{"compound": "AlTi3O6", "space_group": "#148", "method": "DFT (r2SCAN)", "E_f [eV atom⁻¹]": -3.12}
{"compound": "Sr16W7SeO40", "space_group": "#6", "method": "r2SCANh", "E_f [eV atom⁻¹]": -2.83}
{"compound": "ordered ZnTe0.5S0.5", "space_group": "#160", "method": "DFT (r2SCAN)", "E_f [eV atom⁻¹]": -0.69}
{"compound": "KVO3", "space_group": "Pbcm", "method": "DFT (r2SCAN)", "E_f [eV atom⁻¹]": -2.54, "measured": "formation enthalpy -1170 kJ/mol (orthorhombic)"}
{"compound": "Ta3In", "space_group": "P4/nmm", "method": "DFT (r2SCAN)", "E_f [eV atom⁻¹]": 0.09}
{"compound": "CoGe2O6", "space_group": "#136", "method": "r2SCAN+U", "E_f [eV atom⁻¹]": -1.55}
{"compound": "Ba2MnO3", "space_group": "#62", "method": "r2SCAN+U", "E_f [eV atom⁻¹]": -2.57}
{"compound": "InNbMo2O6", "space_group": "P-1", "method": "DFT (r2SCAN)", "E_f [eV atom⁻¹]": -1.94}
{"compound": "La4Sb3H3", "space_group": "#220", "method": "DFT (r2SCAN)", "E_f [eV atom⁻¹]": -1.02}
{"compound": "Ga2Mo3O12", "space_group": "Pbcn", "method": "hybrid DFT (HSE06)", "E_f [eV atom⁻¹]": -1.94}
{"compound": "NaYHf8C2N8", "space_group": "P2/m", "method": "DFT (PBEsol)", "E_f [eV atom⁻¹]": -1.63}
{"compound": "CoSc3O6", "space_group": "#148", "method": "DFT (r2SCAN)", "E_f [eV atom⁻¹]": -3.20}